Simulation summary

At the r²SCAN level, the Ag₂Ca₃ (100) surface in P4/mbm (thickness t = 8.0 Å) shows a surface energy of 0.70 J m⁻².

At the r²SCAN level, an Ag substitutional on Ti (site 2 of 3) in MgNi₆Ti₅ in C2/m (sublattice concentration 1/10) shows a substitution energy E_sub of 0.46 eV.

According to r²SCAN, the AgAl₃Cu (110) surface in I4mm (thickness t = 7.9 Å) has a surface energy of 1.19 J m⁻².

According to rMS-RPBEl, MnPRh in Pnma (remark: doubtful: it includes the strain energy of another functional's geometry) has a ΔH_f of -0.67 eV/atom.

At the r²SCAN level, a Mg substitutional on Bi in BiNi₂Sc₄Zr in Fmmm (sublattice concentration 1/4) shows a substitution energy E_sub of 2.24 eV.

According to MGGAC, an Al substitutional on Ni (site 3 of 3) in Ge₄Ni₃Pd₄V in P4̄m2 (sublattice concentration 1/12) has an electronic DOS in a window of about ±0.4 eV centered on the Fermi energy of 0.455 states/eV per atom, a spin polarisation in the vicinity of the Fermi level of -12.06 % and a maximum atom-resolved spin moment of 1.981 Bohr magnetons.

At the HISS level, a film, in (110) orientation, of Cu₂InZr (~9 Å thick, outermost Cu replaced by Co) (remark: doubtful) shows a workfunction of 4.25 eV.

At the r²SCAN level, the CrRh₂ (010) surface in Cmcm (thickness t = 13.7 Å) shows an average nearest-neighbor distance of 2.593 Å, a height difference between the highest and lowest nuclei in the film of 12.25 Å and a smallest interatomic separation of 2.562 Å.

At the HSE06 level, a S substitutional on N in C₃Lu₂N₆ in R32 (sublattice concentration 1/24) shows a substitution energy E_sub of 2.45 eV.

At the PBEsol level, Cu substituting for Sn in L12 Pt3Sn in Pm-3m (25% Cu) shows an electronic DOS in a window of about ±0.4 eV centered on the Fermi energy of 0.688 states/eV per atom.

According to r²SCAN, Pb2Sn2Te3S in P4/mmm has a calculated bandgap of 0.00 eV.

According to r²SCAN+D3(BJ), a nanosheet of Hf₂S₈SnTi in C2/m (thickness of 2 layers) has a direction-averaged hole mass m_h (harmonic mean) of 0.353 m₀.

According to HSE06+D3(BJ), Ga₃In₃SeTe₅ in Cm has a calculated largest spacing between adjacent energy levels near the Fermi level of 1.294 eV and a calculated HOMO-LUMO energy gap ΔE_HL of 1.294 eV.

At the r²SCAN level, Ga₅Sr in P6/mmm shows a cell volume per atom of 20.9 Å^3/atom.

At the r²SCAN level, the Ta₁₀W (100) surface in C2/m (thickness t = 5.8 Å) shows a workfunction of 3.59 eV.

According to HSE06, monazite lanthanum chromate(V) has a calculated HOMO-LUMO energy gap ΔE_HL of 2.293 eV and a maximum atom-resolved spin moment of 0.820 Bohr magnetons.

According to HISS, the AgPt₂Sc₄Zn (112̄0) surface in R3̄m (thickness t = 11.6 Å) has an electronic DOS in a window of about ±0.2 eV centered on the Fermi energy of 0.489 states/eV per atom.

According to r²SCAN+rVV10+SOC, a Zr substitutional on Ba in Ba₂LaO₆Ta in R3̄ (sublattice concentration 1/8) has a substitution energy E_sub of 3.40 eV.

At the PBEsol level, the Ge₂NiPd₂Ru (001) surface in P4₂/nmc (thickness t = 19.1 Å) shows a surface energy of 1.42 J m⁻².

According to r²SCAN, AlGa₃Mn₄Nb₄Ni₄ in P4̄3m has an electronic DOS in a window of about ±0.4 eV centered on the Fermi energy of 0.753 states/eV per atom and an energy of mixing ΔE_mix (reference states: NbMnNiAl and NbMnNiGa, both in space group F4̄3m) of -0.195 meV per atom.

According to HSE06, the In₅Ti₂ (100) surface in P4/mbm (thickness t = 14.9 Å) (remark: doubtful: it includes the strain energy of another functional's geometry) has a surface energy of 1.24 J m⁻².

According to HSE06, Ga₂Pd₆Sc in C2/m has a calculated bandgap of 0.00 eV.

At the r²SCAN level, As substituting for S (next to 1 Hf and 2 Zr) in a sheet of HfZrTaS6 (1 in 18) shows a workfunction of 5.32 eV.

At the PET-OMat-S (machine-learned potential) level, a Hg substitutional on B in chalcopyrite BCuSe₂ (sublattice concentration 1/8) shows a substitution energy E_sub of 0.41 eV.